Calculated properties

At the DFT (r2SCAN) level, Pt5Al3 (Cmmm) shows a bulk modulus B0 of 225 GPa.
At the DFT (r2SCAN) level, Al2SiSe (I-42d) shows a hole effective mass (harmonic mean over directions) of 0.565 m0, a Hill shear modulus of 36.26 GPa, a Young's modulus E in the Hill approximation of 91.92 GPa, an elastic stiffness coefficient c11 of 97.05 GPa and an elastic stiffness coefficient c12 of 51.85 GPa.